DFT results

| compound | symmetry | case | functional | result |
|---|---|---|---|---|
| In7GaP5Sb3 | R3m | +1.5% biaxial strain in the (0001) plane, other dimensions held | HSEsol | energy difference ΔE with respect to the unstrained lattice 5.705 meV atom⁻¹; average in-plane stress (σ_xx + σ_yy)/2 (tensile > 0) 2.131 GPa |
| Rb2MnBr4 | Fmmm, No. 69 | -1% uniaxial strain along [001] | optPBE-vdW | magnetization M 0.00 μB per atom |
| Zn2ScPd3 | P4/mmm, No. 123 | - | M06-SX | density of states within about 0.2 eV of the Fermi energy 0.223 states/eV per atom |
| Ga4AlBN6 | R3 | - | PET-OMat-S+D3(BJ) (machine-learned potential) | incompressibility 199 GPa |